DFT results

cubic BN (F-43m) with Mg on 6.25% of the B sites (5.3×10²¹ cm⁻³), periodic array of neutral dopants, at the undoped r2SCAN lattice, no spin-orbit coupling / LAK on r²SCAN geometries (remark: not checked against measurements) / energy of the lowest VBM-derived level in the doped crystal relative to the undoped VBM: -1.017 eV / spectral weight of the lowest sublevel of the split valence band edge: 20 % / ΔE on doping of the 2nd-lowest split VBM level: 0.351 eV / SW of the 2nd-lowest VBM sublevel: 74 %